DFT results

Task: estimate the r2SCAN+SOC result for the (101) facet of Zr4AuGa (space group #124) (6.3 Å film).
Answer: density of states within about 0.2 eV of the Fermi level 1.155 states/eV per atom

Q: What does rev-vdW-DF2 give for the (010) facet of Mg2Pt3Pd8 (space group #2) (5.9 Å film)?
A: The density of states within about 0.2 eV of the Fermi level is 1.331 states/eV per atom.